- wurtzite GaN (No. 186), iron–germanium complex (FeGa–GeGa), charge +1, spin 5/2, about Cs symmetry, nucleus: Ge with 4 N at 1.88 Å, part of the defect, 3.2 Å from the atom with the most spin: HSE06 hybrid DFT (remark: the isotropic part lacks core polarization) isotropic hyperfine coupling A_iso of the ⁷³Ge nucleus -0.96 MHz, b(⁷³Ge) (hyperfine tensor with A∥ = a + 2b) -0.14 MHz
- monoclinic ZrO₂ (No. 14), arsenic-for-oxygen substitution (AsO), on O bonded to 4 Zr at 2.21 Å on average, magnetization 0 μB per cell at charge +5 and 1 μB per cell at charge +4, not the lowest-energy form at charge +5: HSE06 hybrid DFT (remark: it has rearranged away from the named sites; one charge is never the lowest (negative U); an unsure charge correction) ε(+5/+4) − Ev 1.80 eV, Ec − ε(+5/+4) 3.49 eV
- reaction Ir(EtCp)(chd)* → Ir(cyclo[C(CHCH3)CHCHCHCH])(chd)* + H* on Ir(211) precovered with 7.7 O per nm², 1.82 nm² cell, chd: 1,3-cyclohexadiene: harmonic transition-state theory on rev-vdW-DF2 (remark: this method missed its lab check on clean surfaces' barriers; an adsorbate's ring lies on the surface, and has nearly left its metal; DFT didn't follow the whole path; may be too fast, as any rise to the separated fragments isn't counted) log₁₀ of the forward rate constant kf (s⁻¹) at 200 °C 4.6, log₁₀ of the forward rate constant kf (s⁻¹) at 300 °C 6.0, log₁₀ of the forward rate constant kf (s⁻¹) at 400 °C 7.1
- Al2O3 on GaN(0001), added F atom (bonded to 2 Ga at 1.90 to 1.95 Å with an angle of 142°; 0.4 Å into the GaN from the interface at the Ga face (0001) of GaN) at an N vacancy with added F (charge 0; 0.4 Å into the GaN from the interface at the Ga face (0001) of GaN) in a stack: PBEsol ΔSCF on HSE06 geometries (remark: atoms' shifts narrowly missed their lab check; one small model of the interface; the glass has partly ordered) F 1s line position on the binding-energy scale (GaN VBM at zero, calibrated to one measured line) 684.37 eV
- BAs (F-43m), under a constant hydrostatic pressure of 4 GPa, in shear on (111) along [11-2], other stresses relaxed, stress and strain counted from the hydrostatic state: RPBE true stress in shear at 21% strain 15.8 GPa, true stress in shear at 24.5% strain 16.7 GPa, true stress in shear at 28% strain 17.5 GPa, true stress in shear at 31.5% strain 17.8 GPa, true stress in shear at 35% strain 18.3 GPa, true stress in shear at 38.5% strain 18.4 GPa
- tetragonal Nb₄N₃ (No. 139), vacancy-assisted iridium migration, replacing niobium, with a niobium-site vacancy as its partner: RPBE on r2SCAN geometries (remark: not checked against measurements; the host rearranges differently round the pair and the lone vacancy) impurity–vacancy binding energy (positive if attractive) 0.71 eV
- ZnEt2 adsorbed on bare amorphous Al2O3, coverage 0.90 per nm², intact: ωB97M-V//r2SCAN+rVV10 (remark: not checked against measurements; one small patch, and a learned potential made the glass; at best metastable, as a reacted form is lower in r2SCAN+rVV10; a bond of the surface opens) adsorption energy (negative if bound) -1.48 eV
- orthorhombic MoCo₂B₄ (No. 71), grain-boundary-free, perfectly rough surfaces (p = 0), orientationally averaged: r2SCAN with spin–orbit coupling + a Boltzmann size-effect model (remark: not checked against measurements; its bulk resistivity comes from a calculation that missed its lab check) resistivity at 295 K for a film thickness of 5 nm 27.2 micro-ohm cm, resistivity at 295 K for a film thickness of 10 nm 19.9 micro-ohm cm, resistivity at 295 K for a film thickness of 20 nm 15.8 micro-ohm cm, resistivity at 295 K for a film thickness of 50 nm 13.3 micro-ohm cm
- complex of one oxygen vacancy and 2 hydrogen atoms near the interface of HfO₂ on GaN(0001), 0.8 Å deep in a-HfO₂ on Ga-face GaN (0001), interface 1: HSE06 hybrid DFT (remark: one site in one model; the passivant doesn't stay bonded at the defect; this method missed its lab check) isotropic HFCC (69Ga) of the atom with the largest spin population, charge state +3 904.5 MHz
- amorphous gallium zinc oxide with an atomic Ga:Zn ratio of 1:5, O atom (neighbours Zn at 1.98 Å (which has 4 O), Zn at 1.98 Å (4 O), Zn at 2.00 Å (4 O), Zn at 2.04 Å (4 O); 2.73 Å from the defect) at an O vacancy holding one H (charge +1; as H on metal; the missing O was bonded to 5 Zn; nearest metals Zn at 1.9 Å, Zn at 2.3 Å, Zn at 2.3 Å, Zn at 2.4 Å and Zn at 2.7 Å): r2SCAN meta-GGA (remark: not checked against measurements; a learned potential made the glass; without the cell's charged background, about 0.2 eV higher per unit of positive charge; with the core hole its sign may differ) O 1s binding energy shift without final-state effects, relative to the O average in the defect-free film 0.33 eV, initial-state O 1s core-level shift (CLS) from the same atom's binding energy in the pristine structure 0.45 eV
- interstitially incorporated C close to where the Al₂O₃ film meets the 4H-SiC(0001) substrate, 1.7 Å into the amorphous Al2O3 from interface 2, the C face, (000-1), of 4H-SiC against Al2O3, bonded to 1 Al + 2 O at charge 0, bonded to 2 Al + 1 O at charge -4, Fermi level at the VBM of 4H-SiC, against graphite: HISS (remark: one site in one model; includes a wider rearrangement of the stack; its rebonding leaves an atom further out short of a bond; involves a charge that breaks a bond of the interface's own; the defect moves or rebonds away from this site; not converged with the cell's size; not checked against measurements) formation energy of the defect with charge q = -1 3.83 eV
- In-site vacancy near the interface of Al₂O₃ atop In-terminated InP(001), 1.2 Å into the InP from interface 1, the upper cation-terminated (001) face of InP against Al2O3, at a site bonded to 2 O + 2 P, Fermi level at the VBM of InP, against tetragonal In: HSE06 hybrid DFT (remark: one site in one model; includes a wider rearrangement of the stack; not converged with the cell's size; a hybrid's energy for a metal is a doubtful reference; not checked against measurements) formation energy of the defect with charge q = +1 1.04 eV
- Ni3Si (Pm-3m), In on Si's site: r2SCAN meta-GGA (remark: not checked against measurements) heat of solution of indium (references: bulk In and bulk Si) 2.01 eV
- Hf-substituted GaAs (F-43m, 3.12% Hf occupancy on the Ga site, 6.9×10²⁰ cm⁻³), periodic dopants in the neutral charge state, lattice vectors of the r2SCAN-relaxed undoped host, spin-orbit effects omitted: TASK on r2SCAN geometries (remark: not checked against measurements) conduction electron group velocity as a fraction of the undoped band's at the filling level for one electron per dopant atom, corrected for folding by the dopant superlattice 0.89, spectral weight of the unfolded conduction band at the level corresponding to one electron per dopant 86 %, Hf contribution to the conduction band at the energy reached by filling it with one electron per dopant 4.7 %, projected weight of the undoped conduction band on the atom to be replaced, at the level one electron per dopant would reach 1.9 %
- the gas-phase protolysis RhCl3 + H2O2 → Rh(OOH)Cl2 + HCl: ωB97M-V//ωB97X-D3(BJ) (remark: this method missed its lab check on transition metals' reaction enthalpies; a ground state's spin is unsure) enthalpy change of the reaction at 298 K -9.5 kJ mol⁻¹, Gibbs free energy of reaction at 100 °C and 1 bar -1.9 kJ mol⁻¹, Gibbs free energy of reaction at 200 °C and 1 bar -0.2 kJ mol⁻¹, Gibbs free energy of reaction at 300 °C and 1 bar 1.4 kJ mol⁻¹, Gibbs free energy of reaction at 400 °C and 1 bar 2.8 kJ mol⁻¹
- La₂Hf₂O₇ in non-crystalline form, reaction La-O + HCl → La-Cl + H-O of one molecule with one La-O bond, for cleavage of one typical La–O bond of length 2.55 Å, La center bound to 8 O, departing O bound to 2 Hf and 2 La, angles at O of 95°, 99° and 129° to the bond: PBE0-D3(BJ) on r2SCAN+rVV10 geometries (remark: a learned potential made the glass; the molecule falls apart with no barrier; the attacked bond doesn't fully break) calculated product-state energy gap of the cell at the Gamma point 5.98 eV
- uncoated beta-Ga₂O₃(010), ordered monolayer of the amine C12H27N (R-NH2 → RNH2*, R = dodecyl), 2.91 × 10¹⁴ molecules/cm², 2 per cell: BEEF-vdW on rev-vdW-DF2 geometries (remark: not checked against measurements; the uncoated surface has a lower, rebuilt form; includes a rearrangement of the surface) energy of reaction per attached molecule starting from the unfunctionalised substrate and the gas (negative if downhill) -2.15 eV
- reactant complex of the gas-phase reaction Ru(C2H5)Cp(CO)2 + Si(OH)(OSiH3)3 → Ru(C2H5)(OH)(CO)2 + Si(OSiH3)3(cyclo[CHCHCHCHCH]), singlet; second reactant: a molecular model of a lone silanol; surface modeled: silica: PBE0-D3(BJ)//ωB97X-D3(BJ) (remark: not checked against measurements) enthalpy relative to the separated reactants at 298 K -34.9 kJ mol⁻¹
- cubic Ru (No. 225), uniaxial tension along [100] superimposed on a constant hydrostatic tensile stress of 2 GPa, other stress components relaxed, stress and strain relative to the hydrostatic state: r2SCAN meta-GGA (remark: past the first instability in r2SCAN) transverse strain ε_[010] under an applied tensile strain of 22.5% -4.9 %, transverse strain ε_[010] under an applied tensile strain of 25% -5.3 %, transverse strain ε_[010] under an applied tensile strain of 27.5% -5.8 %, transverse strain ε_[010] under an applied tensile strain of 30% -6.2 %
- ScF₃(100) surface at its five-coordinated site, reaction Sc(tfac)3* → Sc vacancy + Sc(tfac)3(g) (tfac = trifluoroacetylacetonate) at a top Sc atom (originally bonded to 5 F), surface unit cell of 1.62 nm²: HSE06-D3(BJ)//r2SCAN+rVV10 (remark: not checked against measurements; a state may be metastable; crowded by its periodic images; includes a rearrangement of the surface; the vacancy's form may be peculiar to r2SCAN+rVV10) desorption energy of the volatile etch product 3.16 eV
- Al(CH₃)₂Cl* → Al(CH₃)Cl* + CH₃* over RhAl(110) terminated by Al and Rh, F precoverage 11.9 nm⁻², 1.01 nm² surface supercell: r2SCAN+rVV10//rev-vdW-DF2 (remark: the same calculation in rev-vdW-DF2 missed its lab check on clean surfaces' barriers; the layer has a lower arrangement that the search missed; the saddle has no imaginary mode on a rigid slab; the surface itself rearranges; the layer rearranges into a higher form than its reference, and a lower one may exist; may include a further rebuilding of the surface; it binds differently on the clean surface) difference in gas-referenced transition-state energy between the covered and clean surfaces (covered − clean) -0.17 eV
- cleavage of CH₂OH* into CHOH* and H* on the Al/Cu-terminated (101) surface of θ-phase CuAl₂: rev-vdW-DF2 transition-state C–H bond length for the bond being broken 1.78 Å, magnitude of the imaginary frequency at the transition state in the rigid-slab approximation 966 cm^-1, net atomic Bader charges summed over the adsorbate in the transition state -1.23 e, ZPVE correction to the forward barrier height -0.15 eV
- SiHCl2 adsorbed on Si-terminated NiSi2(111) precovered with 5.2 CH2CHCH2 per nm², 1.15 nm² cell: RPBE//rev-vdW-DF2 (remark: the same calculation in rev-vdW-DF2 missed its lab check on clean surfaces; the surface itself rearranges; the layer has a lower arrangement that the search missed; the search may have missed a lower arrangement of the layer) E_f [HCl(g)/SiH₄(g)/H₂(g) reference] 0.17 eV, change in E_ads with respect to the pristine surface (positive = less strongly bound) 1.81 eV
- Na₂Si₂O₅ in non-crystalline form, one triplet O2 molecule: transition-state theory on rev-vdW-DF2 on r2SCAN+rVV10 geometries (remark: not checked against measurements; a learned potential made the glass; the search can miss sites where the gas takes an electron or reacts; uncertain by an order of magnitude or more; a real film may be far more permeable; in some cells a lower path may be missing, or one of the path's saddles is unconfirmed, so the barrier may be too low) lg P at 25 °C (permeability P in mol/(m·s·Pa), dilute permeant, median over 5 cells) -38.7, lg P at 200 °C (permeability P in mol/(m·s·Pa), dilute permeant, median over 5 cells) -30.1, lg P at 400 °C (permeability P in mol/(m·s·Pa), dilute permeant, median over 5 cells) -25.7
- O/W(100) penetration TS, 1.2 × 10¹⁴ O atoms/cm², between the preferred subsurface site in the top 2.15 Å and the preferred site 2.15–4.3 Å deep: rev-vdW-DF2 h_O above the clean-surface top atomic plane -2.97 Å, shortest O–W distance 1.94 Å, Bader net atomic charge Q(O) -1.27 e
- near-interface Si_Hf plus H in an a-HfO₂/a-InGaZnO₄ stack, 2.6 Å deep in a-HfO₂, measured from interface 1: r2SCAN meta-GGA (remark: one site in one model; includes a wider rearrangement of the stack; its depth differs with its charge; not checked against measurements) energy to release H to an interstitial site 5.6 Å into amorphous HfO₂, Fermi level at mid-gap of amorphous InGaZnO₄ 0.63 eV
- otherwise clean AlAs(110), reaction Al(CH3)2* → AlCH3* + CH3* (decomposition of an adsorbed fragment; the group's CH3 moves to a surface Al atom that is bonded to its site, and its Al atom bonds to a surface As atom that is two bonds from its site) at two bonded surface atoms (Al-CH3 and As-Al(CH3)2), 1.36 nm² cell: r2SCAN+rVV10 (remark: the surface rearranged as it relaxed) QTAIM (Bader) charge of the reacting As atom at the transition state -1.96 e, QTAIM (Bader) charge of the reacting C atom at the transition state -0.76 e
- amorphous Ga-Zn oxide (Ga:Zn = 5:1), O atom (neighbours Ga at 1.86 Å (which has 4 O), Ga at 1.89 Å (4 O), Ga at 1.93 Å (5 O); 2.45 Å from the defect) at interstitial H (charge -1; as H on metal; nearest metals Ga at 1.7 Å, Ga at 1.8 Å, Ga at 2.8 Å, Ga at 3.0 Å and Ga at 3.6 Å): HSE06 ΔSCF on r2SCAN geometries (remark: not checked against measurements; a learned potential made the glass; usually not the lowest form at this charge; includes a lasting rearrangement of the glass; without the cell's charged background, about 0.2 eV higher per unit of positive charge) ΔBE(O 1s) relative to the O mean in the defect-free film -0.37 eV
- BN (F-43m), Be on B's site next to a vacancy of N, in its lowest form at each charge: HSE06 hybrid DFT (remark: not checked against measurements) (+1/0) charge transition level above the VBM at -1.5% hydrostatic volume change 0.982 eV, (+1/0) charge transition level above the VBM at +1.5% hydrostatic volume change 1.212 eV, (+1/0) transition level above the valence band maximum under -2% biaxial (001) in-plane strain, for the lowest-energy orientation 0.761 eV, (+1/0) transition level above the valence band maximum under +2% biaxial (001) in-plane strain, for the lowest-energy orientation 1.161 eV, ε(+1/0) − E_VBM for the lowest-energy orientation under [110] uniaxial stress at -1% strain 1.000 eV, ε(+1/0) − E_VBM for the lowest-energy orientation under [110] uniaxial stress at +1% strain 1.125 eV
- amorphous InGaZnO₄ with an OH coverage of 6.9 nm⁻², etch step *Zn + *OH + HF(g) + NH3(g) → *Zn-F + H2O(g) + NH3(g) (HF turning OH into H2O, with NH3 as the proton's relay, with its F going to Zn), surface unit cell of 1.16 nm²: r2SCAN+rVV10 (remark: not checked against measurements; one patch of a glass that a learned potential made; the product is barely a minimum; the surface is metastable, as it has a lower form) final-state energy before desorption, relative to the separated reactants -1.82 eV
- V_O with added N near the a-Al₂O₃/a-InGaZnO₄ interface, 2.5 Å deep in a-InGaZnO₄, measured from interface 2: HSE06 hybrid DFT (remark: one site in one model; the defect moves or rebonds away from this site) total spin moment in charge state +5 0.00 Bohr magnetons, closest-neighbor bond length of the N atom, to O, charge state +5 1.220 Å, IAO partial charge on N (charge state +5) 0.39 e
- La₂Si₂O₇ in non-crystalline form, reaction La-O + H2S → La-SH + H-O of one molecule with one La-O bond, reaction at one typical 2.43 Å bond, where the attacked La has 6 O ligands and the departing O binds 1 Si and 2 La at 116° and 136° to that bond: transition-state theory on r2SCAN+rVV10 (remark: not checked against measurements; a learned potential made the glass; other bonds change too; rough, as the saddle's unstable mode wasn't resolved; the attacked bond doesn't fully break; a higher saddle may lie on the way; no tunnelling or back reaction) log10 of the attempt frequency in s⁻¹ at 25 °C, including the zero-point energy factor 13.0, log10 of the attempt frequency in s⁻¹ at 400 °C, including the zero-point energy factor 12.8, log10 of the attempt frequency in s⁻¹ at 900 °C, including the zero-point energy factor 12.7